Simulation summary

formula; symmetry; method; modulus of rigidity [GPa]; Young's modulus of elasticity [GPa]
tetragonal SnNbTa; #129; r2SCAN; 65; 171
trigonal CaGe2S2; #164; r2SCAN; 31; 78
Mn6AlSi; P4/mmm; r2SCAN; 87; 213
orthorhombic Pd9Si2; #62; r2SCAN; 40; 112
triclinic Ta4TiAlLa4CsO20; #2; r2SCAN; 34; 83
orthorhombic Sc2SbSe; #62; r2SCAN; 47; 117
CuInZrSe2S; P-3m1; r2SCAN+rVV10; 17; 45
monoclinic Rh6FeB3; #8; r2SCAN; 66; 182
orthorhombic SnNb3Ti5O; #20; PBEsol; 56; 150
trigonal ZnB4N4; #164; r2SCAN; 77; 187
CuAl2-type Cr2B; -; r2SCAN; 205; 504
tetragonal Be2SrN2; #127; r2SCAN; 70; 174
orthorhombic Y5BaO8; #31; r2SCAN; 68; 174
rhombohedral Cu2PdLa4Si3HCl; #160; r2SCAN; 42; 105
tetragonal Ti2LaBaN4; #99; r2SCAN; 35; 97
tetragonal Bi4Y2O8Te; #139; r2SCAN+rVV10; 33; 84
triclinic GeMo31O47N; #1; r2SCAN+U; 62; 168
trigonal LaRbSi2Te2O12; #149; r2SCAN+rVV10; 46; 118
monoclinic HfAu2MgO4; #13; r2SCAN; 42; 115
cubic Na3AsSe3; #198; r2SCAN+rVV10; 13; 32
orthorhombic In5Mg4; #65; r2SCAN+rVV10; 20; 54
monoclinic NiMg2O3; #12; r2SCAN+U; 126; 307
Zn3In2F8; C2/m; r2SCAN+rVV10; 8; 21
cubic Nb2Hf6C7; #225; r2SCAN; 172; 416